Simulation summary

* HfPt2Ga (P63/mmc): DFT-PBEsol frequency of the lowest Γ-point optical mode (negative values denote imaginary frequencies) 62.84 cm^-1
* monoclinic As₂B₃GaSb₂ (Cm), uniaxial [010] strain of +1%: hybrid DFT (HSE06) calculated Eg^dir 0.718 eV
* monoclinic ordered Hg₀.₇₅Zn₀.₂₅Se₀.₅S₀.₂₅Te₀.₂₅ (Cm): DFT-PBEsol bulk modulus B 52 GPa
* tetragonal HfS (I4₁md), -2% biaxial strain parallel to (001): MACE-MPA-0+D3(BJ) (machine-learned potential) strain energy per atom 14.81 meV/atom, mean biaxial stress (tension positive) -7.138 GPa
* cubic GeMo (P2₁3): AM05 calculated bandgap 0.00 eV
* tetragonal Ge₂V (I4/mmm): DFT (r2SCAN) volume per atom 14.5 Å³ per atom
* cubic PdSbTi₆ (Pm3̄): r2SCAN-L (remark: doubtful: it includes the strain energy of another functional's geometry) formation enthalpy -0.34 eV/atom
* orthorhombic P₂ScY₂Zr (Immm), +1.6% biaxial strain parallel to (001): DFT (r2SCAN) calculated bandgap 0.00 eV